Computed values

1. monoclinic zirconium dioxide, Ca–Cl defect pair (CaZr–ClO), charge 0, spin 1/2, on the O site with 3 Zr at a mean 2.09 Å, about C1 symmetry, nucleus: Zr with 7 O at 2.05 to 2.25 Å, 4.5 Å from the atom with the most spin: r2SCAN on HSE06 geometries (remark: this charge is never the stable one) quadrupole coupling eQVzz/h of ⁹¹Zr -23.8 MHz, net spin on the atom (in its Voronoi cell) 0.004 electrons